Simulation summary

crystal & case & method & remark & result \\
\hline
an O vacancy with added Cl near the interface of amorphous HfO2 on amorphous SiO2 & 5.5 Å into the amorphous HfO2 from interface 1 & TASK & one site in one model; the glass itself may hold the carrier; the same calculation in HSE06 missed its lab check & transition level above valence band of amorphous HfO2 (+1/0) 4.58 eV \\
V_O + H near the interface of a-HfO$_2$ on a-Al$_2$O$_3$ & 1.9 Å into the amorphous Al2O3 from interface 1 & TASK & one site in one model; the passivant doesn't stay bonded at the defect; the same calculation in HSE06 missed its lab check & transition level above valence band of amorphous HfO2 (+3/+1) 2.29 eV \\